formula	case	method	remark	initial-state ΔBE(In 1s) vs. the In mean in the defect-free film [eV]	initial-state In 1s core-level shift (CLS) from the same atom's binding energy in the pristine structure [eV]
InGaZnO4 with an amorphous structure	In atom (bonded to 6 O; 3.95 Å from the defect) at an O vacancy holding one H (charge +1; as H on metal; the missing O was bonded to 2 Ga and 1 Zn; nearest metals Ga at 1.8 Å, Zn at 1.8 Å, Ga at 2.9 Å, Zn at 3.8 Å and Ga at 3.9 Å)	r2SCAN	not checked against measurements; a learned potential made the glass; without the cell's charged background, about 0.2 eV higher per unit of positive charge; with the core hole its sign may differ	0.30	-0.01